r2SCAN+rVV10 run on Ac2Rh [R-3m] finished: L* value = 75, a* coordinate in CIELAB color space = 6, b* (CIELAB color) = -3, C* = 7
DFT (r2SCAN) run on Mg4Rh2GaAl [P-6m2, hexagonal] finished: ε_2^inter(0.5 eV) = 39, ε_2^inter(0.75 eV) = 22, ε_2^inter(1 eV) = 19, ε_2^inter(1.25 eV) = 15, ε_2^inter(1.5 eV) = 11, ε_2^inter(2 eV) = 12
DFT (r2SCAN) run on RhGa12Al6 [P-1] finished: volume = 17.7 Å3/atom
r2SCAN+rVV10 run on K3PuSe4 [P2/c, monoclinic] finished: number of electrons in occupied 3p states per K atom = 6.0, centre of gravity of the occupied K 3p states with respect to the top of the valence band = -13.09 eV, number of electrons in occupied 6d states per Pu atom = 2.6, number of electrons in occupied 5f states per Pu atom = 5.1, centre of gravity of the occupied Pu 5f states with respect to the top of the valence band = -1.36 eV, number of electrons in occupied 4p states per Se atom = 4.7
DFT (r2SCAN) run on EuGaGe [P6_3/mmc, hexagonal] finished: ε_2^inter(0.5 eV) = 28, ε_2^inter(0.75 eV) = 26, ε_2^inter(1 eV) = 21, ε_2^inter(1.25 eV) = 18, ε_2^inter(1.5 eV) = 15, ε_2^inter(2 eV) = 16
r2SCAN+rVV10 run on CaBr2·H2O [Pnma, orthorhombic] finished: b-axis electron effective mass = 0.43 mₑ, effective mass of electrons along the crystallographic c axis = 0.97 mₑ, m_e* along a = 1.1 mₑ
DFT (r2SCAN) run on Li4CrPo3O12 [P2, monoclinic] finished: formation energy = -1.42 eV per atom
DFT (r2SCAN) run on La4FeAg [C2/c, monoclinic] finished: number of electrons in occupied 5d states per La atom = 2.3, occupied La 5d band center relative to the Fermi level = -1.30 eV, number of electrons in occupied 4f states per La atom = 0.1, occupied La 4f band center relative to the Fermi level = -1.04 eV, number of electrons in occupied 3d states per Fe atom = 6.7, occupied Fe 3d band center relative to the Fermi level = -2.21 eV
DFT (r2SCAN) run on ScNi3CuB [P6/mmm, hexagonal] finished: real part of the dielectric function at 633 nm = -9.5, imaginary part of the dielectric function at 633 nm = 17
r2SCAN+rVV10 run on PuHCl5 [C2/c] finished: distance between the nearest hydrogen and chlorine atoms = 1.56 angstrom, distance between the nearest plutonium and chlorine atoms = 2.49 angstrom
DFT (r2SCAN) run on Y3NbAl8 [R3m, rhombohedral] finished: volume = 19.0 Å3/atom
r2SCAN+U+rVV10 run on K2PbCoCl6 [P-1, triclinic] finished: distance between the nearest cobalt and chlorine atoms = 2.44 angstrom, distance between the nearest lead and chlorine atoms = 2.84 angstrom, distance between the nearest potassium and chlorine atoms = 3.10 angstrom
r2SCAN+U+rVV10 run on In2Cr3F8 [P-1, triclinic] finished: net magnetic moment μ = 0.00 μB per atom
DFT (r2SCAN) run on NbCo2B4 [Immm, orthorhombic] finished: volume = 8.4 Å3/atom
DFT (r2SCAN) run on K3MoO3(PO4) [C2/m, monoclinic] finished: number of electrons in occupied 3p states per K atom = 6.0, centre of gravity of the occupied K 3p states with respect to the top of the valence band = -11.48 eV, number of electrons in occupied 4d states per Mo atom = 3.4, centre of gravity of the occupied Mo 4d states with respect to the top of the valence band = -3.85 eV, number of electrons in occupied 3p states per P atom = 1.1, centre of gravity of the occupied P 3p states with respect to the top of the valence band = -4.66 eV
r2SCAN+U run on Zn2Mn(AsO4)2 [P-1, triclinic] finished: distance between the nearest arsenic and oxygen atoms = 1.68 angstrom, distance between the nearest zinc and oxygen atoms = 1.99 angstrom, distance between the nearest manganese and oxygen atoms = 2.05 angstrom
r2SCAN+U run on La2Cu2O5 [P-1] finished: distance between the nearest copper and oxygen atoms = 1.88 angstrom, distance between the nearest lanthanum and oxygen atoms = 2.37 angstrom
r2SCAN+U+rVV10 run on MnZrF6 [C2/m] finished: number of electrons in occupied 3d states per Mn atom = 5.1, centre of gravity of the occupied Mn 3d states with respect to the top of the valence band = -1.71 eV, number of electrons in occupied 4d states per Zr atom = 1.5, centre of gravity of the occupied Zr 4d states with respect to the top of the valence band = -5.29 eV, number of electrons in occupied 2p states per F atom = 5.6, centre of gravity of the occupied F 2p states with respect to the top of the valence band = -4.23 eV
DFT (r2SCAN) run on VCoNiAl [F-43m, cubic] finished: V 3d partial density of states at the Fermi level per eV per V atom = 2.45, Co 3d partial density of states at the Fermi level per eV per Co atom = 0.34, Ni 3d partial density of states at the Fermi level per eV per Ni atom = 0.23, Al 3p partial density of states at the Fermi level per eV per Al atom = 0.10
r2SCAN+rVV10 run on LaAg2SnSe4 [P2/m, monoclinic] finished: real part of the dielectric function at 633 nm = 6.5, imaginary part of the dielectric function at 633 nm = 6.6
DFT (r2SCAN) run on Rh2HfIn [I4/mmm, tetragonal] finished: average interband contribution to Im(ε) in the 800–2500 nm range = 16
r2SCAN+rVV10 shifted to the HSE06 gap run on LaPrO2Br2 [P4mm, tetragonal] finished: refractive index extrapolated to infinite wavelength = 2.06, high-frequency dielectric constant = 4.23, refractive index at 589 nm = 2.10, zero-frequency electronic birefringence Δn(0) = 0.042, refractive-index anisotropy at 589 nm = 0.043, V_d = 36
DFT (r2SCAN) run on Y2ZrRu [Imm2, orthorhombic] finished: ε_2^inter(0.5 eV) = 48, ε_2^inter(0.75 eV) = 48, ε_2^inter(1 eV) = 37, ε_2^inter(1.25 eV) = 28, ε_2^inter(1.5 eV) = 24, ε_2^inter(2 eV) = 18
DFT (r2SCAN) run on Y3CoGa5 [P-62m, hexagonal] finished: average interband contribution to Im(ε) in the 800–2500 nm range = 27